Calculated properties

Within r²SCAN+D3(BJ), triclinic BiSb$_{3}$Ge$_{2}$O$_{10}$ in P1 (remark: doubtful: it includes the strain energy of another functional's geometry) is found to have an excess enthalpy over a mechanical mixture of Cmc21 Bi$_{2}$GeO$_{5}$ and Cmc21 Sb$_{2}$GeO$_{5}$ of -3.507 meV atom⁻¹.
triclinic Bi$_{3}$SbGe$_{2}$O$_{10}$ in P1 was studied in hybrid DFT (HSE06) (remark: doubtful: it includes the strain energy of another functional's geometry), where its excess enthalpy over a mechanical mixture of Cmc21 Bi$_{2}$GeO$_{5}$ and Cmc21 Sb$_{2}$GeO$_{5}$ equals 3.055 meV atom⁻¹.